Computed values

With PBEsol+DMFT, we obtain for Fe substituting for Co (site 1 of 2) in MoCo3 (I4/mmm) (16.7% Fe) a largest lasting moment of a d shell in the paramagnet of 1.405 μB and a largest instantaneous moment of a d shell of 2.169 μB.
Calculations on the Si_Al defect in tetragonal dicesium pentafluoroaluminate (Cs2AlF5) (P4/mmm) (substitution level 1/4) with N12 (remark: doubtful) yield a net spin moment of the cell of 0.000 μB and a largest spin moment on one atom of 0.000 μB.